Calculated properties

Calculations on FeGa2Te4 [P-42m] ((001) biaxial strain, ε = +1%) with MACE-MPA-0 (machine-learned potential) yield an energy relative to the unstrained cell of 0.868 meV/atom and a mean in-plane stress, positive in tension of 0.431 GPa.

With LDA, we obtain for a freestanding sheet of ordered Hf0.5Zr0.5Se5 (ε_biax = +1% in plane) an energy relative to the unstrained cell of 1.915 meV/atom and a mean in-plane stress, positive in tension of 0.881 N/m.

Calculations on SiO2 (silica) [I4/mmm] ((001) biaxial strain, ε = +1.5%) with PBE yield an energy relative to the unstrained cell of 4.047 meV/atom and a mean in-plane stress, positive in tension of 2.503 GPa.

Calculations on W2MoCrN4 [P-3m1] (-3% uniaxial strain along [0001]) with PBEsol (remark: doubtful) yield an energy relative to the unstrained cell of 19.36 meV/atom and a uniaxial stress, positive in tension of -22.12 GPa.

Calculations on In2GaAlO6 [Cm] (+1.12% shear, axes [100] and [010]) with MACE-MPA-0 (machine-learned potential) yield an energy relative to the unstrained cell of 0.301 meV/atom and a shear stress of 0.687 GPa.

Calculations on chalcopyrite copper gallium diselenide ((001) biaxial strain, ε = -0.8%) with LDA yield an energy relative to the unstrained cell of 0.786 meV/atom and a mean in-plane stress, positive in tension of -0.750 GPa.

Calculations on HgS (mercury sulfide) [P6_3mc] (-1% strain applied along the [11-20] axis) with SevenNet-l3i5 (machine-learned potential) yield an energy relative to the unstrained cell of 0.331 meV/atom and a uniaxial stress, positive in tension of -0.385 GPa.

With Stillinger-Weber (force field), we obtain for CdZnSe2 [R3m] (+1% biaxial strain in the (0001) plane) an energy relative to the unstrained cell of 2.023 meV/atom and a mean in-plane stress, positive in tension of 1.276 GPa.

With PBEsol, we obtain for rutile SnO2 [P42/mnm] (+1.6% biaxial strain in the (001) plane, other dimensions held) an energy relative to the unstrained cell of 6.580 meV/atom and a mean in-plane stress, positive in tension of 5.624 GPa.

With PBEsol, we obtain for a freestanding sheet of HfSe2 (hafnium diselenide) (uniaxially strained in-plane by +1.6%, normal to a shortest lattice vector) an energy relative to the unstrained cell of 2.075 meV/atom and a uniaxial stress, positive in tension of 1.095 N/m.

Calculations on a freestanding sheet of InGa5Te6 (ε_biax = -2.4% in plane) with CHGNet 0.3.0+D3(BJ) (machine-learned potential) yield an energy relative to the unstrained cell of 2.920 meV/atom and a mean in-plane stress, positive in tension of -0.524 N/m.

Calculations on alpha-alane (aluminum hydride) (-2.25% (10-10) biaxial strain, out-of-plane dimension fixed) with PBEsol yield an energy relative to the unstrained cell of 3.736 meV/atom and a mean in-plane stress, positive in tension of -3.099 GPa.

Calculations on TiNb3CN3 [P4/mmm] (-1% biaxial strain in the (001) plane) with PBEsol (remark: doubtful) yield an energy relative to the unstrained cell of 4.576 meV/atom.

Calculations on CdZnSn2O6 [R3] (+3% biaxial strain in the (10-10) plane) with MACE-MPA-0+D3(BJ) (machine-learned potential) yield an energy relative to the unstrained cell of 12.33 meV/atom and a mean in-plane stress, positive in tension of 4.701 GPa.

Calculations on cubic ceria (+3% shear, axes [110] and [001]) with PBE yield an energy relative to the unstrained cell of 1.875 meV/atom and a shear stress of 1.485 GPa.

With PBE, we obtain for Sn3GeSi2N8 [Pm] (+0.75% strain applied along the [010] axis) an energy relative to the unstrained cell of 0.652 meV/atom and a uniaxial stress, positive in tension of 2.143 GPa.

With PET-MAD-S 1.6 (machine-learned potential), we obtain for ZrW2 [Fd-3m] (+0.75% biaxial strain in the (001) plane) an energy relative to the unstrained cell of 1.789 meV/atom and a mean in-plane stress, positive in tension of 2.075 GPa.

Calculations on MgZn2S3 [P3m1] (+3% (0001) biaxial strain, out-of-plane dimension fixed) with PET-OMAD-S+D3(BJ) (machine-learned potential) yield an energy relative to the unstrained cell of 17.68 meV/atom and a mean in-plane stress, positive in tension of 4.502 GPa.

Calculations on Sc2S3 (scandium(III) sulfide) [C2/m] (-1% strain applied along the [010] axis) with SevenNet-0+D3(BJ) (machine-learned potential) yield an energy relative to the unstrained cell of 0.623 meV/atom and a uniaxial stress, positive in tension of -0.985 GPa.

Calculations on Ta3AlC2 MAX phase (uniaxial ε_[1-100] = +2%, ε_⊥ = 0) with PET-MAD-S 1.6 (machine-learned potential) yield an energy relative to the unstrained cell of 4.164 meV/atom and a uniaxial stress, positive in tension of 5.155 GPa.

Calculations on Si2GeO6 [C222] (+1% biaxial strain in the (010) plane) with PET-MAD-S 1.6 (machine-learned potential) yield an energy relative to the unstrained cell of 1.756 meV/atom and a mean in-plane stress, positive in tension of 1.864 GPa.

Calculations on ordered Cd0.25Zn0.75O [Cm] (+2% strain applied along the [100] axis) with PET-OMAD-S+D3(BJ) (machine-learned potential) yield an energy relative to the unstrained cell of 1.335 meV/atom and a uniaxial stress, positive in tension of 1.744 GPa.

Calculations on In3PSb2 [I-4m2] ((001) biaxial strain, ε = +1%) with PBE+D3(BJ) yield an energy relative to the unstrained cell of 1.213 meV/atom and a mean in-plane stress, positive in tension of 0.611 GPa.

With PBE, we obtain for ordered Ga0.5Al0.5P [P3m1] (-1% strain applied along the [1-100] axis) an energy relative to the unstrained cell of 0.843 meV/atom and a uniaxial stress, positive in tension of -1.267 GPa.

With GFN1-xTB (tight binding), we obtain for SnSi5Ge6 [P-4m2] (+2.25% shear strain between [110] and [001]) an energy relative to the unstrained cell of 1.530 meV/atom and a shear stress of 0.913 GPa.

With GFN1-xTB (tight binding), we obtain for CoNi4Si10 [R-3m] (-0.75% strain applied along the [0001] axis) an energy relative to the unstrained cell of 0.196 meV/atom and a uniaxial stress, positive in tension of -0.578 GPa.

With SevenNet-l3i5 (machine-learned potential), we obtain for Cs2ZnS2 [Ibam] ((001) biaxial strain, ε = +4.5%) an energy relative to the unstrained cell of 11.20 meV/atom and a mean in-plane stress, positive in tension of 1.068 GPa.

With PBE, we obtain for SrHfCO [R3m] ((0001) biaxial strain, ε = -2.4%) an energy relative to the unstrained cell of 17.21 meV/atom and a mean in-plane stress, positive in tension of -7.735 GPa.

Calculations on ordered In0.5Ga0.5N [P3m1] ((0001) biaxial strain, ε = +3%) with GFN1-xTB (tight binding) yield an energy relative to the unstrained cell of 12.46 meV/atom and a mean in-plane stress, positive in tension of 4.317 GPa.

With LDA, we obtain for a freestanding sheet of PbZrBr6 (ε_biax = +1.5% in plane) an energy relative to the unstrained cell of 1.136 meV/atom and a mean in-plane stress, positive in tension of 0.234 N/m.

Calculations on RuIn3 [P4_2/mnm] (-1.5% strain applied along the [001] axis) with PBEsol yield an energy relative to the unstrained cell of 1.235 meV/atom and a uniaxial stress, positive in tension of -1.147 GPa.

Calculations on InGaO3 [R3c] (+1.6% strain applied along the [11-20] axis) with PBEsol yield an energy relative to the unstrained cell of 1.992 meV/atom and a uniaxial stress, positive in tension of 3.648 GPa.